KF (Fm-3m) was studied in r2SCAN meta-GGA, where its elastic constant C33 equals 77.4 GPa, its elastic constant C44 equals 12.3 GPa and its elastic constant C66 equals 12.3 GPa. In the lab, it shows a C44 of 12.5 GPa (rocksalt).

Within optB88-vdW, zincblende cadmium telluride is found to have an elastic constant C33 of 47.2 GPa, an elastic constant C44 of 17.6 GPa and an elastic constant C66 of 17.6 GPa. Experimentally, CdTe (F-43m) has a C44 of 20.4 GPa (cubic).

karrooite (magnesium dititanate) (Cmcm) was studied in PBE+D3, where its elastic constant C33 equals 250 GPa, its elastic constant C44 equals 76.6 GPa and its elastic constant C66 equals 50.6 GPa.

Within HSEsol, dwornikite (NiSO4·H2O) is found to have an elastic constant C33 of 102 GPa, an elastic constant C44 of 38.4 GPa and an elastic constant C66 of 33.8 GPa.